* HfIn<sub>2</sub> in I4<sub>1</sub>/amd, tetragonal, (001) slab, 6.7 Å slab: WC work function 3.90 eV
* Ca<sub>2</sub>Ga<sub>2</sub>Mg<sub>2</sub>Sr in R-3m, rhombohedral, (11-20) slab, 12.1 Å slab: r²SCAN average nearest-neighbor distance 2.953 Å, film thickness t from the outermost nuclear positions 10.34 Å, shortest interatomic distance d<sub>min</sub> 2.710 Å